Calculated properties

When Pd8Ge3Si in Pmm2 (on the lattice of Ni8Ge3Si) is calculated with LAK, the density of electronic states g(E) within roughly 0.4 eV on either side of the Fermi level is 0.295 states/eV per atom.

We ran LDA on the manganese nickel antimonide MnNiSb6 in No. 12 (remark: doubtful: it includes the strain energy of another functional's geometry) and found that its formation energy is -0.02 eV/atom.

When a 2D form of ordered W0.5Mo0.5S2 (+1.5% in-plane uniaxial strain perpendicular to the shortest lattice vector, other dimensions fixed) is calculated with Stillinger-Weber (force field), the E_strain is 2.268 meV/atom and the uniaxial membrane stress (negative in compression) is 1.694 N/m.

When Ag5Pd3 intermetallic in No. 139 is calculated with PBE, the density of electronic states g(E) within roughly 0.2 eV on either side of the Fermi level is 0.351 states/eV per atom.

When Ga2Al2As3Sb in Pm is calculated with rSCAN (remark: doubtful: it includes the strain energy of another functional's geometry), the formation energy is -0.46 eV/atom.

We ran PBE on the indium phosphide InP (under +3.6% shear between [110] and [001]) and found that its E_strain is 4.451 meV/atom and its σ_shear is 1.500 GPa.

We ran PBEsol on chalcopyrite CdSnAs2 and found that its B0 is 55 GPa.

When the rubidium potassium bromide RbK5Br6 in No. 12 (cell parameters taken from RbK5Cl6) is calculated with PBEsol, the mean nearest-neighbour distance is 3.102 Å and the average nearest-neighbor distance at the 6-coordinate Br site is 3.137 Å.